Simulation summary

[HSE06 with r2SCAN's spin-orbit shift] 2D heterostructure WSe2/SnSe: calculated band gap E_g of SnSe = 1.51 eV, calculated band gap E_g of WSe2 = 1.72 eV
[r2SCAN+rVV10] I-42d CdSnAs2(100) on I4/mmm Ba2SnO4(001): separation work = 0.216 J m⁻², shortest film–substrate distance = 1.90 Å, interface dipole = 3.18 eV
[r2SCAN+rVV10] HfSe2 (0001)/Ba2MgWO6 (111) stack: separation work = 0.428 J m⁻², shortest film–substrate distance = 2.64 Å, interface dipole = 0.867 eV
[r2SCAN+rVV10] Cs2S (001)/Sr3Ti2O7 (001) stack: separation work = 0.339 J m⁻², shortest film–substrate distance = 3.23 Å, interface dipole = -0.389 eV